Computed values

Within r2SCAN on r2SCAN+rVV10 geometries, a surface O atom (bonded to Si, and to W of the adsorbate; 0.3 Å below the adsorbate-free surface's top heavy atom) beside the adsorbed product of the step O-WCl4* + H2O → O-WCl3(OH)* + HCl (earlier: WCl5 binds at O-H and loses Cl as HCl) on α-cristobalite SiO2(101) with 4.9 Q³ silanols/nm² (θ = 0.61 nm⁻²) (remark: the product may have lower forms) is found to have a Bader charge of O (ground state) of -1.32 e and a Bader charge of O (with the core hole, counting its charge) of -0.81 e.